Within r2SCAN meta-GGA, ordered Sr₀.₅Ca₀.₅N₂ [C2, #5] (uniaxial strain ∥ [010]: +2%, transverse dimensions constant) is found to have a density of states within about 0.2 eV of the Fermi level of 0.446 states/eV per atom, an energy relative to the unstrained cell of 1.900 meV/atom and a uniaxial stress, positive in tension of 2.010 GPa.